- trigonal Nb₄WCN₄ [P3m1]: PET-OMat-S (machine-learned potential) (remark: without LO-TO splitting) highest phonon wavenumber at q = 0 (without LO–TO splitting) 691 cm^-1
- WZrTe₄, nanosheet: r2SCAN meta-GGA workfunction 5.19 eV
- Ge3Hf3N8 [R3]: DFT (PBE) volumetric mass density 7.486 g/cc, avg. NN distance rNN 1.911 angstrom, a 10.13 angstrom, unit cell dimension c 6.478 angstrom, mean bond length between the Hf site and its 4 nearest neighbours 2.044 angstrom
- ScAlB2N4 [P3m1]: DFT (PBEsol) V/N 8.9 Å³/atom
- hexagonal WSe₃ [P6/mmm]: rev-vdW-DF2 ΔEf 0.27 eV atom⁻¹
- RbAgO [I4/mmm], -1.5% biaxial strain in the (100) plane, other dimensions held: r2SCAN meta-GGA calculated lowest direct bandgap 1.867 eV
- orthorhombic PtNiSi₂ [Pmn2₁]: WC average DOS within approximately ±0.2 eV of the Fermi level 0.271 states/eV per atom
- TiO2-II [Pbcn]: PW91 (remark: doubtful) average electron effective mass 2.03 m_0; vs observed: TiO2 (anatase, I41/amd): electron mass = 1 m_e (single crystal)
- AgCuAl [C2/m], -1.5% biaxial strain in the (001) plane: PET-OMAD-S (machine-learned potential) V/N 14.2 Å³/atom
- hexagonal TiNbCo₆ [P6̄m2], under +0.75% shear between [0001] and [11̄00]: DFT (PBEsol) avg. NN distance rNN 2.437 angstrom, d_min(Ti–first shell) 2.529 angstrom, distance from Ti to its farthest first-shell neighbor 2.548 angstrom
- monoclinic AgCuCr₂O₄ [C2/m], under +6.75% shear between [100] and [010]: DFT (PBEsol) maximum local spin moment 2.362 μB, strain energy 4.038 meV per atom
- tetragonal La₂FeGa₈ [P4/mmm]: DFT (PBE) ΔEf -0.40 eV atom⁻¹
- monoclinic PbGe₄Si₇ [Cm]: DFT (PBEsol) ΔEf 0.12 eV atom⁻¹
- BaSrFeBiO6 [F-43m], +1% uniaxial strain along [110], other dimensions held: DFT (PBEsol) (remark: not the ground state) calculated Eg 0.00 eV
- monoclinic CuSnZn₂O₄ [C2/m], +1.5% (001) biaxial strain: DFT (PBE) distance from Sn to its farthest first-shell neighbor 2.147 angstrom, (001) out-of-plane strain -1.095 %
- hexagonal NiCuAl₂ [P6̄m2]: DFT (PBE) ΔEf -0.31 eV atom⁻¹